Simulation summary

Within r2SCAN-L, ZrTiSe6 (space group Pm) (remark: doubtful: it includes the strain energy of another functional's geometry) is found to have a ΔE_f of -1.0 eV atom⁻¹. Within PBEsol, TaTiRu6 (space group P4/mmm) is found to have a ΔE_f of -0.2 eV atom⁻¹. orthorhombic CdPbGeO4 (space group Pmc2_1) was studied in PBEsol, where its ΔE_f equals -1.0 eV atom⁻¹. Within SOGGA11, YZrCu2Sn2 (space group P-6m2) is found to have a ΔE_f of -0.6 eV atom⁻¹. SrSiSn3 (space group Fmm2) was studied in PBEsol, where its ΔE_f equals -0.2 eV atom⁻¹. Within r²SCAN, tetragonal MgZn2Se3 (space group P-4m2) is found to have a ΔE_f of -1.0 eV atom⁻¹. tetragonal ScZnPO (space group P4/nmm) was studied in AM05, where its ΔE_f equals -1.7 eV atom⁻¹. orthorhombic RuTiCN (space group Amm2) was studied in HSE06, where its ΔE_f equals -0.3 eV atom⁻¹. Within PET-OMat-S (machine-learned potential), hexagonal BaSnTe (space group P-6m2) is found to have a ΔE_f of -0.7 eV atom⁻¹. Within r²SCAN, tetragonal Ga2Al4P3Sb3 (space group P-4m2) is found to have a ΔE_f of -0.4 eV atom⁻¹. Within r²SCAN, tetragonal Zr2VC3 (space group I4/mmm) is found to have a ΔE_f of -0.7 eV atom⁻¹. Within r2SCAN+rVV10, trigonal HfTi4Se10 (space group P-3m1) is found to have a ΔE_f of -1.3 eV atom⁻¹. Within PBEsol, triclinic NiTeSe4 (space group P-1) (remark: doubtful: it includes the strain energy of another functional's geometry) is found to have a ΔE_f of 0.0 eV atom⁻¹. rhombohedral BiSb3Se4Te2 (space group R3m) was studied in HSE06 (remark: doubtful: it includes the strain energy of another functional's geometry), where its ΔE_f equals -0.2 eV atom⁻¹. Within HSE06, tetragonal LaAgSi (space group I-4m2) (remark: doubtful: it includes the strain energy of another functional's geometry) is found to have a ΔE_f of -0.6 eV atom⁻¹. Within PET-MAD-S 1.6 (machine-learned potential), orthorhombic Pb3Si3Ge2 (space group Pmm2) is found to have a ΔE_f of 0.3 eV atom⁻¹. Within LDA, Bi2OSe2 (space group Cmc21) is found to have a ΔE_f of -0.7 eV atom⁻¹. hexagonal MgLaCu2 (space group P6_3/mmc) was studied in r²SCAN (remark: doubtful: it relaxed to a cell whose proportions differ from the given one's by over 8%), where its ΔE_f equals -0.2 eV atom⁻¹. monoclinic SnSi5 (space group P2/m) was studied in PBEsol, where its ΔE_f equals 0.1 eV atom⁻¹. orthorhombic LaLuInF7 (space group Amm2) was studied in SevenNet-0 (machine-learned potential), where its ΔE_f equals -3.6 eV atom⁻¹. rhombohedral SnGe3 (space group R3m) was studied in r²SCAN, where its ΔE_f equals 0.1 eV atom⁻¹. tetragonal In4AlSb5 (space group I-4) was studied in LDA (remark: doubtful: it includes the strain energy of another functional's geometry), where its ΔE_f equals -0.1 eV atom⁻¹. tetragonal Sc2GaSi2 (space group P4/mbm) was studied in r²SCAN, where its ΔE_f equals -0.7 eV atom⁻¹. Within PET-OMat-S (machine-learned potential), orthorhombic BeZnSe2 (space group Pmn2_1) is found to have a ΔE_f of -0.7 eV atom⁻¹.